Calculations on a (001)-oriented surface of tetragonal Ti4Bi2H in I4/mmm, #139 with r2SCAN+rVV10 yield an E_surf of 0.76 J/m². With r2SCAN, we obtain for monoclinic Cd2PCl2 in C2/m, #12 (treated as non-magnetic) a density of 4.46 g/cm³ and an E_coh of 2.51 eV per atom. With r2SCAN+rVV10, we obtain for orthorhombic ThPd in Pnma, #62 a ΔH_f of -0.75 eV per atom. Calculations on hexagonal NaZr4Se5 in P6_3/mmc, #194 with r2SCAN yield a net magnetization of 0.05 μB per atom.